First-principles data

Compound; System; Functional; Remark; Nuclear quadrupole coupling constant C_Q of ¹⁷O [MHz]; Electric-field-gradient (EFG) asymmetry η
a-InGaZnO₄; "O atom (bonded to 1 In and 3 Zn; to 1 In and 2 Zn without the defect; 2.60 Å from the defect) at interstitial H (charge -1; as H on metal; nearest metals Zn at 1.8 Å, Ga at 1.8 Å, In at 2.1 Å, In at 2.7 Å and Zn at 3.1 Å)"; DFT-r2SCAN; "such values missed their lab check; a learned potential made the glass; usually not the lowest form at this charge"; -3.57; 0.73